Calculated properties

Compound	Case	Method	Remark	Result
substitutional magnesium (Mg_In) with additional hydrogen near the a-Al2O3/a-In3GaZn2O8 heterointerface	2.4 Å into the amorphous In3GaZn2O8 from interface 1	HISS	one site in one model; one charge is only metastable; the same calculation in HSE06 missed its lab check	(0/-2) charge transition level above the VBM of amorphous In3GaZn2O8 4.49 eV
near-interface oxygen vacancy in a-HfO2/a-In3GaZn2O8	5.5 Å into the amorphous In3GaZn2O8 from interface 2, at a site bonded to 1 Ga + 1 In + 1 Zn	TASK	one site in one model; a metastable level in HSE06; the glass itself may hold the carrier; the same calculation in HSE06 missed its lab check	(+1/0) charge transition level above the VBM of amorphous In3GaZn2O8 1.57 eV